Simulation summary

Compound  Case  Theory  Lowest unoccupied eigenvalue of the final-state slab (E_vac = 0, any gas-phase product removed) [eV]
hydroxylated α-cristobalite SiO2(101) (single silanols, 4.9 OH/nm²)  reaction O-SiHCl2* + N2O → O-SiCl2(OH)* + N2 (oxidant's insertion; following O-H* + SiHCl3 → O-SiHCl2* + HCl; the grafted Si is bonded to one O of the surface), 1.63 nm² cell  HSE06-D3(BJ)//r²SCAN+rVV10  -1.16